Computed values

Ca4LaPd5 (space group P4/mmm) by r2SCAN → nearest neighbours (Ca–Pd) 3.04 Å, nearest neighbours (La–Pd) 3.10 Å
potassium manganese fluoride (K4MnF6) (space group R-3c, no. 167) by r2SCAN+U → nearest neighbours (Mn–F) 2.13 Å, nearest neighbours (K–F) 2.58 Å
FrFeSe2 (space group C2/c) by r2SCAN+rVV10 → nearest neighbours (Fe–Se) 2.36 Å, nearest neighbours (Fr–Se) 3.71 Å
C18H16O5 (space group Cc) by r2SCAN+rVV10 → nearest neighbours (C–H) 1.08 Å, nearest neighbours (C–O) 1.21 Å, nearest neighbours (C–C) 1.35 Å
thallium scandium uranium telluride (Tl2Sc2UTe6) (space group C2/m, no. 12) by r2SCAN+rVV10 → nearest neighbours (Sc–Te) 2.94 Å, nearest neighbours (U–Te) 3.05 Å, nearest neighbours (Tl–Te) 3.39 Å
C12H17ClN2OS (space group P-1) by r2SCAN+rVV10 → nearest neighbours (H–O) 1.00 Å, nearest neighbours (H–N) 1.02 Å, nearest neighbours (C–H) 1.08 Å, nearest neighbours (C–N) 1.32 Å, nearest neighbours (C–O) 1.36 Å, nearest neighbours (C–C) 1.39 Å
Sc4Ag3Al intermetallic (space group R-3m, no. 166) by r2SCAN → nearest neighbours (Sc–Ag) 2.89 Å, nearest neighbours (Sc–Al) 2.96 Å
magnesium copper silicide (Mg2Cu3Si) (space group R-3m, no. 166) by r2SCAN → nearest neighbours (Cu–Si) 2.42 Å, nearest neighbours (Mg–Cu) 2.82 Å